Simulation summary

Fe$_{3}$CoNi$_{3}$ (Cm) by EAM (force field) (remark: without LO-TO splitting) => highest optical phonon frequency at Γ 290 cm-1
GaAl$_{4}$P$_{5}$ (Imm2), +0.5% uniaxial deformation along [010] by r2SCAN meta-GGA => lattice constant a 3.871 Å, unit-cell edge length b 19.45 Å, lattice parameter c 5.459 Å, ρ 2.686 g/cm^3, average nearest-neighbor distance ⟨d$_{NN}$⟩ 2.370 Å, shortest Ga–neighbor distance in the first coordination shell 2.370 Å
Ga7AlP6Sb2 (Pm) by DFT (PBEsol) => enthalpy of formation -0.28 eV per atom
NbMoN$_{2}$ (Pmm2) by DFT (PBEsol) => V/N 10.3 Å³/atom
aluminium antimonide, sheet, uniaxial strain of +1.5% in the sheet plane, transverse to the shortest primitive vector by DFT (PBEsol) => N(E) within ~0.2 eV of E$_{F}$ 0.484 states/eV per atom, σ$_{2D}$ (uniaxial, tensile positive) 0.200 N/m
CuCrTe$_{2}$ (P-4m2) by DFT-LDA => V/N 25.7 Å³/atom
Ba$_{2}$FeNiO$_{6}$ (P4/mmm) by DFT (PBEsol) => N(E) within ~0.2 eV of E$_{F}$ 0.704 states/eV per atom, spin polarization P close to the Fermi level -65.28 %, maximum site-projected spin moment 2.681 μB
Sr2TiNbO6 (P4/mmm) by DFT (PBEsol) => ρ 5.501 g/cm^3, average nearest-neighbor distance ⟨d$_{NN}$⟩ 2.123 Å, lattice constant a 3.962 Å, lattice parameter c 7.923 Å, ⟨d$_{NN}$⟩ (Ti site, 5-fold coordination) 1.976 Å